DFT (PBEsol) predicts that the O atom at the [1-100]-axis symmetric tilt grain boundary on the (11-23) plane of hcp Ru (one solute per 0.83 nm² of boundary area) (remark: only its sign in r2SCAN was checked against measurements) has a Rice-Wang change in the work of separation per solute atom (negative if embrittling) (solute left where the cleavage finds it) of -2.61 eV.
ωB97M-V//ωB97X-D3(BJ) gives the gas-phase dissociative ionization e⁻ + AlH3(NEtMe2) → AlH2(NEtMe2)⁺ + H + 2 e⁻ (remark: not checked against measurements) a thermochemical threshold energy at 0 K of 8.75 eV.
optB88-vdW on rev-vdW-DF2 geometries gives an ordered monolayer of the amine C12H27N (R-NH2 → RNH2*, R = dodecyl) on bare α-Al2O3(0001) (remark: not checked against measurements; a small difference, which magnifies errors) a reaction energy per added molecule (on going from 2.56 to 3.41 per nm², negative if favourable) of -2.9 eV and a reaction energy per added molecule (on going from 3.41 to 5.11 per nm², negative if favourable) of -2.3 eV.
PBEsol + non-self-consistent spin-orbit coupling gives a free-standing (111) slab, 0.68 nm thick, of Pt in Fm-3m, cubic (3-atomic-layer film with current flowing along [10-1] at 300 K) (remark: not checked against measurements) a ballistic conductance per width (Fermi level shifted by -0.2 eV) of 14.7 G₀/nm, a ballistic conductance per width (Fermi level shifted by -0.1 eV) of 14.4 G₀/nm, a ballistic conductance per width (Fermi level shifted by +0.1 eV) of 13.7 G₀/nm and a ballistic conductance per width (Fermi level shifted by +0.2 eV) of 14.2 G₀/nm.
r²SCAN+rVV10 gives the reaction O-H* + MoO2Cl2 → O-MoO2Cl* + HCl (first ligand exchange) on monoclinic ZrO2(-111) ALD starting surface with 4.5 bridging hydroxyls (OH) per nm² (1.33 nm² supercell) a zero-point correction to the activation barrier (from the adsorbed state) of -0.07 eV, a zero-point correction to the transition-state energy (relative to the separated reactants) of -0.04 eV, a zero-point correction to the adsorption energy before reaction of 0.03 eV and a zero-point correction to the reaction energy (from the separated reactants to the separated products) of -0.11 eV.
hybrid DFT (HSE06) predicts that wurtzite AlN with Mg and Hf substituting for 25% and 25% of all cations, respectively, and confined to every second (0001) plane (Al24Mg12Hf12N48 supercell, zero stress) (remark: not checked against measurements) has a lattice constant a of 3.301 Å and a lattice constant c of 5.134 Å.
r²SCAN with semicore states predicts that an O atom (bonded to 4 In and 1 Zn at 1.97 to 2.55 Å) in amorphous 5:1:6 indium-gallium-zinc oxide (sample 1, generated by quenching, no defect introduced) (remark: such values missed their lab check; a learned potential made the glass) has a quadrupole coupling C_Q of ¹⁷O of -1.73 MHz.
DFT (r2SCAN) gives wurtzite GaN with Ca on 16.7% of the cation sites and Ti on 16.7% of the cation sites ((0001) film at 0% biaxial strain, one quasi-random Ga32Ca8Ti8N48 cell, single domain) (remark: the same calculation in r2SCAN+rVV10 missed its lab check) a piezoelectric constant d33,f of a clamped film (along its normal) of 4.37 pm/V.
transition-state theory on r²SCAN+rVV10 gives the reaction Si3H8(g) → SiH(SiH3)2* + H* (dissociative adsorption) at neighbouring atoms of two dimers in one row (bare Si and bare Si) on clean Si(001)-(2×1) (2.36 nm² supercell) (remark: this method missed its lab check on barriers; a barrierless path may exist; a state with two lone dangling bonds may have a lower, spin-polarized form) a log10 of the rate of crossing the barrier in s⁻¹ (from the gas at 1 Torr, per free site, 400 °C) of 3.0, a log10 of the rate of crossing the barrier in s⁻¹ (from the gas at 1 Torr, per free site, 600 °C) of 2.5, a log10 of the rate of crossing the barrier in s⁻¹ (from the gas at 1 Torr, per free site, 800 °C) of 2.3, a log10 of the rate of crossing the barrier in s⁻¹ (from the gas at 1 Torr, per free site, 1000 °C) of 2.2, a log10 of the rate constant of crossing the barrier in s⁻¹ (from the adsorbed state, 400 °C) of 9.7 and a log10 of the rate constant of crossing the barrier in s⁻¹ (from the adsorbed state, 600 °C) of 10.4.
r²SCAN-D4//ωB97X-D3(BJ) predicts that the gas-phase ion-pair formation e⁻ + InF3(py) → InF2(py)⁺ + F⁻ + e⁻ (py: pyridine) (remark: not checked against measurements) has a thermochemical threshold energy at 0 K of 8.40 eV.
HSE06 on r²SCAN geometries gives an O atom (bonded to 1 In and 3 Zn; 3.94 Å from the defect) at an O vacancy holding two H (charge 0; as two H on metals; the missing O was bonded to 1 In, 1 Ga and 1 Zn; nearest metals Ga at 1.8 Å, Zn at 2.2 Å, In at 2.3 Å, Zn at 2.8 Å and Ga at 3.6 Å) in amorphous form of InGaZnO4 (remark: such values missed their lab check; a learned potential made the glass; includes a lasting rearrangement of the glass) a quadrupole coupling C_Q of ¹⁷O of 1.70 MHz.
r²SCAN + a Boltzmann size-effect model predicts that Sm-type Li (monocrystalline with (0001) top facet, current flow along [11-20], zero surface specularity) has a thin-film resistivity at 295 K (5 nm thick) of 19.9 μΩ cm, a thin-film resistivity at 295 K (10 nm thick) of 14.8 μΩ cm and a thin-film resistivity at 295 K (20 nm thick) of 12.0 μΩ cm.
HSE06-D3(BJ) on r²SCAN+rVV10 geometries gives a bilayer of WSSe (Se-W-S from the bottom) on MoSSe (Se-Mo-S from the bottom) in AbA AbA stacking (registry given bottom first, anions in caps, strained to a shared lattice constant a) (remark: not checked against measurements) an electrostatic potential step (vacuum above minus below) of -1484.8 mV.
PBEsol ΔSCF on r²SCAN+rVV10 geometries gives a P atom (in Cl2OP; bonded to O and 2 Cl, and to Cu of the surface) of reacted POCl3 (split into Cl2OP (on Cu) and Cl (on Cu)) on bare Cu(111) (coverage 1.14 per nm²) (remark: not checked against measurements; other products may be lower) a core-level P 2p3/2 binding-energy shift (relative to P bonded to O and 3 Cl in gaseous POCl3, after adding the adsorbate-free surface's work function) of -4.08 eV.
r²SCAN ΔSCF predicts that the O atom (of those within 4 Å) whose 1s level changes most at interstitial H (charge -1) in amorphous 4:1:1 indium-gallium-zinc oxide (remark: not checked against measurements; a learned potential made the glass; some sites aren't minima in HSE06; some sites include a lasting rearrangement of the glass; most sites probably have a lower form) has a scatter (1σ) of the core-level O 1s binding-energy shift (over 16 sites) of 0.39 eV.
DFT (PBEsol) gives an isolated Rh adatom on Rh(111) with in-surface Sn at a concentration of 1/4 ML (remark: the added element's arrangement is assumed) a distance to the nearest Rh atom (at its lowest site) of 2.43 Å, a height above the clean surface's outermost atom (at its lowest site) of 1.59 Å, a Bader charge (at its lowest site) of -0.13 e and a magnitude of its Hirshfeld spin moment (at its lowest site) of 0.00 μB.
RPBE//rev-vdW-DF2 gives HCO adsorbed on Mo(110) with a precoverage of 2.7 CH2CHCH2 nm⁻² (supercell area of 1.12 nm²) (remark: the same calculation in rev-vdW-DF2 missed its lab check on clean surfaces) a formation energy (against CH4(g), H2O(g) and H2(g)) of 1.07 eV and a change in adsorption energy from the clean surface (positive if weaker) of 0.11 eV.
hybrid DFT (HSE06) gives wurtzite Al0.67Sc0.33N with Zn on 12.5% of the cation sites and compensating vacancies on 4.17% of the N sites (stress-free, one quasi-random Al26Sc16Zn6N46 cell) (remark: not checked against measurements) a lattice constant a of 3.315 Å and a lattice constant c of 4.950 Å.
r²SCAN+rVV10 gives the reaction [C4H10O3P]H* + HfCp(NMe2)3 → [C4H10O3P]Hf(C5H5)(NMe2)2* + HNMe2 (HfCp(NMe2)3 = (cyclopentadienyl)tris(dimethylamido)hafnium) at a full inhibitor layer of butylphosphonic acid (bound by BuPO3H2 + OH* → PC4H10O3* + H2O; 3.3 per nm²) on OH-terminated amorphous HfO2 (6.7 OH nm⁻²) (surface cell area 1.19 nm²) (remark: not checked against measurements; one patch of a glass that a learned potential made; the top may be a constrained point on the way into the layer) a transition-state energy (relative to the separated reactants) of -0.68 eV.
DFT (PBEsol) predicts that Cl on the Al sublattice at the Σ3 (112)[1-10] symmetric tilt GB of Cu3Au-structured Al3Sc (one solute per 1.64 nm² of boundary area) (remark: not checked against measurements; the cut leaves faces that lie above the crystal's plain ones) has a Rice-Wang change in the work of separation per solute atom (negative if embrittling) (solute left where the cleavage finds it) of -2.03 eV.
harmonic transition-state theory on RPBE//rev-vdW-DF2 predicts that the reaction AlH(acac)* → Al(acac)* + H* on Ni(111) (acac: acetylacetonate) has a log10 of the backward rate constant in s⁻¹ (300 °C, per site at unit coverages) of 11.4.
DFT (PBEsol) predicts that rutile-type TiO2 with 1 substitutional Be on the Ti sublattice and 1 vacancy on the O sublattice per 8-formula-unit cell (most stable of the configurations considered, sp. gr. P1, a ≤ b (ideal rutile axes), single domain at 0 K, cell fixed at its stress-free shape and volume) (remark: the same calculation in r2SCAN+rVV10 missed its lab check; the cell is polar, so this may be a frozen ferroelectric's response; undoped rutile TiO2 comes out much too soft) has a lowest principal static permittivity of 41.8, a middle principal static permittivity of 55.6 and a highest principal static permittivity of 64.0.
scalar-relativistic MP2 predicts that an isolated neutral C–K atom pair (vs. E_cm, classical scattering on the repulsive part of V(r), lowest state found) (remark: not checked against measurements) has a momentum-transfer cross section (at 100 eV) of 2.06 Å², a momentum-transfer cross section (at 300 eV) of 1.13 Å², a momentum-transfer cross section (at 1000 eV) of 0.452 Å² and a momentum-transfer cross section (at 3000 eV) of 0.174 Å².
ωB97X-D3(BJ) predicts that gaseous BeMe2⁺ (doublet, cation of: dimethylberyllium) has a zero-point energy of 1.854 eV.
LC-ωPBE-D3(BJ)/SMD//B3LYP-D4 gives the aq. reaction producing HCl + SiCl3(OH) from SiCl4 + H2O (un-ionized molecules at 1 M in pure water, without explicit solvation) (remark: checked against only a few measurements) a Gibbs energy of reaction at 25 °C of -25.0 kJ/mol.
PBE0-D3(BJ) gives the gas-phase reaction TeMe2 + NH3 → TeMe(NH2) + CH4 (remark: not checked against measurements) a reaction enthalpy at 298 K of 13.1 kJ/mol and a reaction entropy at 298 K and 1 bar of -7 J/(mol K).
r²SCAN+rVV10 gives BF3 adsorbed on a freestanding MoS2 monolayer with one S vacancy per 16 top-layer S sites (adsorbed without dissociation, 0.72/nm²) a net Bader charge on the adsorbate of -0.04 e and a vacuum level shift on adsorption of 0.04 eV.
ωB97M-V//ωB97X-D3(BJ) gives the YBr + Br⁺ dissociation channel of isolated YBr2⁺ (remark: not checked against measurements) a dissociation energy at 0 K of 9.35 eV.
transition-state theory with Eckart tunneling on ωB97M-V//ωB97X-D3(BJ) predicts that the gas-phase oxidative-addition reaction [Ir(acac)(CO)] + CH4 → [IrH(acac)(CH3)(CO)] (acac: acetylacetonate) (remark: this method missed its lab check on rates; in ωB97M-V at 300 °C it's limited by collisions, so only an upper bound; overstated, as the saddle lies below the reactants; may be far slower at low pressure) has a log10 of the reaction probability per collision (100 °C, high-pressure limit) of 0.0, a log10 of the reaction probability per collision (200 °C, high-pressure limit) of 0.0, a log10 of the reaction probability per collision (300 °C, high-pressure limit) of 0.0 and a log10 of the reaction probability per collision (400 °C, high-pressure limit) of 0.0.
RPBE//rev-vdW-DF2 predicts that SiBrCl3 adsorbate on NbSi2(10-12), Si-terminated (remark: the same calculation in rev-vdW-DF2 missed its lab check) has an adsorption energy (negative if bound) of 0.23 eV and a formation energy (against HCl(g), SiH4(g), HBr(g) and H2(g)) of -2.48 eV.
HSE06 (relaxed in HSE06) predicts that a molecule of O2 occupying an interstice of the amorphous In2O3 network (relative to O2 gas with E_F at the conduction band minimum, for a void-adjacent site whose q = 0 configuration is triplet O2 with neither O metal-bound) (remark: a learned potential made the glass; not checked against measurements, and a related check on crystals missed; without dispersion; one site in one model) has a formation energy (charge 0) of 0.95 eV and a formation energy (charge -1) of 1.35 eV.
r²SCAN on HSE06 geometries gives the (C_O–P_Si) defect complex in quartz (SiO2) in P3221, trigonal (charge +1, spin 1, about C1 symmetry, nucleus: O with 2 Si at 1.61 to 1.62 Å, 2.7 Å from the atom with the most spin) a quadrupole coupling eQVzz/h of ¹⁷O of -4.82 MHz and a net spin on the atom (in its Voronoi cell) of 0.038 electrons.